First-principles data

With r2SCAN, we obtain for the (10-10) surface of Ca2Zn3Al6 [P-62m] an E_vac − EF of 3.8 eV.